A neutral Sr self-interstitial in CaSr2Ba3 (Cmmm, No. 65) (24-atom cell, from the pure elements) was studied in DFT (r2SCAN), where its energy of formation equals 1.1 eV.

Within DFT (r2SCAN), neutral interstitial O in In4BSb5 (Cm, No. 8) (30-atom cell, from the pure elements) is found to have an energy of formation of -3.1 eV.

Within PET-OMat-S (machine-learned potential), neutral antisite Cu on the Ti sublattice (site 2 of 3) in Al4CuTi5 (P4/mmm, No. 123) (40-atom cell, from the pure elements) is found to have an energy of formation of 0.7 eV.

A neutral Ga vacancy (site 5 of 6) in Ga6In2AsSb7 (Cm, No. 8) (48-atom cell, from the pure elements) was studied in DFT (PBEsol), where its energy of formation equals 2.3 eV.

A neutral F vacancy (1-fold site) in thallium tetrafluoroaluminate (C2/c, No. 15) (24-atom cell, from the pure elements) was studied in DFT (r2SCAN), where its energy of formation equals 6.1 eV.

Within r2SCAN+D3(BJ), a neutral In vacancy (site 2 of 4) in In2SeS (P63mc, No. 186) (48-atom cell, from the pure elements) is found to have an energy of formation of 3.3 eV.

A neutral Co vacancy (site 2 of 4) in Ti3TaCo8 (R3m) (36-atom cell, from the pure elements) was studied in PET-OMat-S (machine-learned potential), where its energy of formation equals 1.7 eV.

Neutral antisite Ni on the Pd sublattice in Ni6PdV (P4/mmm, No. 123) (32-atom cell, from the pure elements) was studied in DFT (r2SCAN) (remark: doubtful), where its energy of formation equals -0.1 eV.